B_Si defect 3.5 Å beneath the Ni-terminated (100) surface of δ-Ni2Si, c > a > b cell setting; BEEF-vdW on rescaled rev-vdW-DF2 geometries (remark: the same calculation in rev-vdW-DF2 missed its lab check on pure metals; the clean slab may be magnetic); energy change on replacing one silicon atom with boron drawn from gaseous BH3 less 3/2 H2, the removed atom going to solid silicon 0.36 eV
tantalum disilicide (space group P6_222, hexagonal), Au diffusion via vacancies, substitutional on the Ta site, paired with V_Ta; r²SCAN; Bader charge of Au in the lowest-energy configuration -0.87 e; Au magnetic moment in the lowest-energy configuration 0.0 Bohr magnetons; ground-state relaxation volume -0.8 Å^3; d_min(Au-Si) in the lowest-energy configuration 2.53 Å; d_min(Au-Ta) in the lowest-energy configuration 3.24 Å
wet-chemical scission of the aluminum silicate model compound Si(OH)3–OAl(OH)2(H2O) at its Si–O linkage by F⁻ in aqueous medium, associative pathway, 3 additional explicit waters, etchant concentration 1 mol/L; r²SCAN-D4/SMD//B3LYP-D4 (remark: this method missed its lab check; the metal has fewer neighbors than in many solids, so may react far more easily than its film; the metal may hold too few waters; forms with a further bridge, which can be much lower, were left out); Gibbs free energy barrier at 25 °C (largest rise from the reactants or any preceding minimum) 69.4 kJ/mol; log10 of the Eyring rate constant per bond (s⁻¹) at 25 °C and 1 M etchant 0.6
hydroxylated rutile SnO2(110), with 4.7 terminal OH and 4.7 bridging OH per nm², butanethiol adsorbed, 1.29 nm² supercell; rev-vdW-DF2//r²SCAN+rVV10 (remark: not checked against measurements; sensitive to the slab's thickness); energy of molecular adsorption, with negative values meaning bound -0.60 eV